Computed values

| crystal | system | method | remark | local s spin magnetization inside the PAW sphere [electrons] | p contribution to the atom's net spin in its projector augmented-wave (PAW) sphere [electrons] | d component of the site-projected spin magnetisation (PAW sphere) [electrons] |
|---|---|---|---|---|---|---|
| low-density amorphous structure of InGaZnO₄ at 5.24 grams per cubic centimetre | In atom (neighbours O at 2.12, 2.13, 2.20, 2.22, 2.24 and 2.40 Å; nearest metal Zn at 3.06 Å; 4.86 Å from the defect) at an O vacancy (charge +1; the missing O was bonded to 2 In and 1 Zn; nearest metals In at 2.0 Å, In at 2.0 Å, Zn at 2.2 Å, Zn at 3.1 Å and Ga at 3.1 Å) | LAK on r²SCAN geometries | a learned potential made the glass; this form is never the stable one in HSE06 | 0.003 | 0.001 | 0.000 |